Computed values

orthorhombic ordered In0.75Al0.25Sb in Pmmm was studied in LDA, where its E_form equals 0.10 eV/atom.